Simulation summary

At the PBEsol+D3(BJ) level, orthorhombic CH3SiNO (space group Pnma) (6 GPa) shows a volume of 8.7 Å³ per atom.

At the PBEsol+D3(BJ) level, orthorhombic BiCu2SbS2Cl4 (space group Amm2) shows a volume of 19.8 Å³ per atom.

According to DFT-PBEsol, rhombohedral InGa3Al3As7 (indium gallium aluminum arsenide) (space group R3m) has a volume of 23.5 Å³ per atom.

According to WC, Ag2InGaO4 (space group P-3m1) has a volume of 13.3 Å³ per atom.

According to GFN1-xTB (tight binding), Ga2GeO5 (space group Pnnm) (at 5 GPa) (remark: doubtful: it relaxed to a cell whose proportions differ from the given one's by over 8%) has a volume of 12.5 Å³ per atom.

According to PET-OMAD-S+D3(BJ) (machine-learned potential), rhombohedral Rb4CdAs2 (rubidium cadmium arsenide) (space group R-3m) has a volume of 38.9 Å³ per atom.

At the rev-vdW-DF2 level, SbP5 (space group Cm) (-3% biaxial strain in the (001) plane) shows a volume of 19.3 Å³ per atom.

According to optB88-vdW, orthorhombic Ti2NbN3 (titanium niobium nitride) (space group Immm) has a volume of 10.1 Å³ per atom.